ferroelectric orthorhombic HfO$_{2}$, Sc$_\text{Hf}$-Mg$_\text{Hf}$ pair, charge 0, spin 1/2, about C1 symmetry, nucleus: Sc with 6 O at 2.02 to 2.26 Å, part of the defect, 4.17 Å from the atom with the most spin
functional: r2SCAN on HSE06 geometries
remark: transition-metal guests' couplings missed their lab check; a lower, rearranged state exists; the electron may be partly the host's own
⁴⁵Sc isotropic hfc constant: -0.74 MHz
anisotropic hyperfine constant b of ⁴⁵Sc (A∥ = a + 2b): 0.58 MHz

O vacancy with 2 N in place of 2 O beside it near the interface of amorphous Al2O3 on β-Ga2O3(-201), within non-crystalline Al$_{2}$O$_{3}$, 1.1 Å from interface no. 1
functional: hybrid DFT (HSE06)
remark: one site in one model; the defect moves or rebonds away from this site; this method missed its lab check
A$_{iso}$(14N) of the atom with the highest spin population, q = +1: 51.8 MHz

HfZrO4 (Pc), vacancy of O next to a vacancy of O, on the O site with 2 Hf + 2 Zr neighbours at a mean 2.19 Å and the O site with 2 Hf + 2 Zr neighbours at a mean 2.19 Å, net spin 0 μB at charge 0 and 1 μB at charge -1, in a metastable form at charge 0
functional: hybrid DFT (HSE06)
remark: one charge is never the lowest (negative U); such energies were too low in their lab check
vertical optical transition energy for electron ionization at q = -1: 1.37 eV

gaseous Ti(CH2tBu)Cl3, name: trichloro(neopentyl)titanium
functional: binary-encounter-Bethe (BEB) theory on Hartree-Fock orbitals with an ωB97M-V threshold
remark: not checked against measurements
σ$_{ion}$ (total, electron impact, 70 eV): 24.4 Å²
σ$_{ion}$ (total, electron impact, 100 eV): 23.8 Å²
σ$_{ion}$ (total, electron impact, 200 eV): 18.9 Å²
σ$_{ion}$ (total, electron impact, 500 eV): 11.1 Å²
σ$_{ion}$ (total, electron impact, 1000 eV): 6.71 Å²

β-Si$_{3}$N$_{4}$ (P6$_{3}$/m), H$_\text{N}$, H_N on the 2c site (3-fold axis), q = -2, relaxed to H_i beside V_N, phonon–carrier scattering neglected, 1e20 cm^-3, directional average
functional: HSE06 (partly with r2SCAN force constants) + T-matrix and Boltzmann transport
remark: the same calculation in r2SCAN missed its lab check on dopants that give free carriers; this method makes the pure crystal's conductivity far too high; rough, as an atom is too loosely held to be harmonic
κ$_{L}$ (300 K, defect mass perturbation only): 191 W/mK

chlorinated (0001) surface of α-Al$_{2}$O$_{3}$ carrying 5.1 terminal (singly bonded) Cl and 5.1 bridging OH per nm², N atom (in C9H24HfN3; bonded to 2 C and Hf) of the adsorbed product of the step O-H* + Hf(NEtMe)4 → O-Hf(NEtMe)3* + HNEtMe, areal coverage of 0.73 per square nanometer
functional: r2SCAN ΔSCF on r2SCAN+rVV10 geometries
remark: not checked against measurements; the product may have lower forms
N 1s core-level shift relative to N bonded to 2 C and one Hf in gas-phase Hf(NEtMe)4: 2.07 eV
nitrogen 1s chemical shift (initial-state part only) vs. N bonded to 2 C and Hf in gas-phase tetrakis(ethylmethylamino)hafnium: 2.98 eV
ΔBE_final-state(N 1s) relative to N bonded to 2 C and Hf in TEMAHf(g): -0.91 eV

N2 Ta1 Ti1 (I4$_{1}$/amd), Mn hopping between interstitial positions, alloy with ordered site occupancies
functional: DFT (r2SCAN)
Q$_{Bader}$(Mn), lowest-energy state: 0.34 e
m_Mn, lowest-energy state: 0 Bohr magnetons
ΔV$_{rel}$ (ground state): 16.8 Å3
nearest manganese-nitrogen separation in the lowest-energy state: 1.86 angstrom
nearest manganese-titanium separation in the lowest-energy state: 1.95 angstrom

Hf0.5Zr0.5O2/SiO2 on Si(001), Hf atom (bonded to 5 O at 1.91 to 2.18 Å; 3.5 Å from the defect's centre; 2.8 Å into the amorphous Hf0.5Zr0.5O2 from the SiO2/Hf0.5Zr0.5O2 interface nearest the channel's lower face) at interstitial H (charge +1; 1.0 Å into the amorphous Hf0.5Zr0.5O2 from the SiO2/Hf0.5Zr0.5O2 interface nearest the channel's lower face) in a stack
functional: HSE06 ΔSCF
remark: atoms' shifts narrowly missed their lab check; one small model of the interface; without the defect, a final state kept from drawing electrons into an empty level; a final state kept from drawing electrons into an empty level; the frozen core made Hf's shifts 21% too large in test molecules
Hf 4f chemical shift relative to the same atom in the absence of the defect: 0.22 eV